Calculated properties

With r2SCAN meta-GGA, we obtain for monoclinic NbWHfTiO8 (space group Pm) a calculated band gap Eg of 0.00 eV. With r2SCAN+D4, we obtain for tetragonal calcium diazenide(100) (space group I4/mmm) (d_slab = 5.3 Å) (remark: doubtful: it includes the strain energy of another functional's geometry) a surface energy σ of 0.83 J m-2. With GFN1-xTB (tight binding), we obtain for a Sb-for-Nb substitution in rhombohedral NbWS4 (space group R3m) (1-in-4 replacement) a mean density of states in a window of roughly ±0.4 eV centred on EF of 0.371 states/eV per atom. Calculations on an As-for-Se substitution in trigonal MoTaS3Se (space group P3m1) (1-in-4 replacement) with PBE+D3(BJ) yield a lattice constant a of 3.261 Å, a length of lattice vector c of 12.03 Å, an average distance from the dopant site to its 3 nearest neighbors of 2.565 Å and a per-atom volume change ΔV/V0 of -0.790 %. Calculations on thortveitite-type magnesium pyroarsenate(110) (d_slab = 15.3 Å) with DFT (PBEsol) yield a surface energy σ of 0.60 J m-2. Calculations on an isolated sheet of monoclinic HfZr2S6 (space group C2/m) (2L) with HSE06@PBE yield an ionization potential of 6.89 eV. With DFT (PBEsol), we obtain for a neutral native Ta interstitial in lacunar spinel GaTa4Se8 (26-atom host supercell, chemical potentials taken from the elemental phases) an energy of formation of 2.11 eV. With EAM (force field), we obtain for tetragonal Pt6Ag5Au (space group I4/mmm) a V/N of 15.8 Å³/atom. With r2SCAN meta-GGA, we obtain for rock-salt strontium oxide(110) (space group Fm-3m) (d_slab = 7.2 Å) (remark: doubtful: it includes the strain energy of another functional's geometry) a surface energy σ of 1.27 J m-2. With DFT (PBEsol), we obtain for a substitutional Sn impurity in A7 antimony (+1.5% biaxial strain in the (0001) plane, 1/32 doping) a lattice constant a of 4.389 Å, a length of lattice vector c of 10.88 Å, an average distance from the dopant site to its 6 nearest neighbors of 3.109 Å and a per-atom volume change ΔV/V0 of 0.253 %. With PBE0@PBE, we obtain for rhombohedral Sr2F3Cl(11-20) (space group R3m) (d_slab = 8.3 Å) an ionization potential of 7.99 eV. With DFT (PBE), we obtain for TiSi3C4 (space group P3m1) a reciprocal of the direction-averaged inverse hole effective mass of 0.719 mₑ, a polycrystalline shear modulus in the Voigt-Reuss-Hill approximation of 96.92 GPa, a polycrystalline Young's modulus (Hill) of 249.5 GPa, an elastic stiffness constant C11 of 402.5 GPa and an elastic stiffness constant C12 of 103.5 GPa. With LAK, we obtain for an O-for-N substitution (next to 1 Mg and 3 Sn) in trigonal magnesium tin nitride (space group P3m1) (5.56% O-doped) a calculated HOMO-LUMO gap of 0.000 eV. Calculations on monoclinic ordered Ga0.75Al0.25N(010) (space group Cm) (d_slab = 6.4 Å) with DFT (PBE) yield an ionization potential of 5.87 eV. With r2SCAN meta-GGA, we obtain for orthorhombic Co3Fe3P4 (space group Pmm2) a net magnetic moment μ of 0.47 μB/atom. With r2SCAN+rVV10, we obtain for monoclinic FeTaSe4 (space group Cm) an enthalpy of formation of -0.54 eV per atom.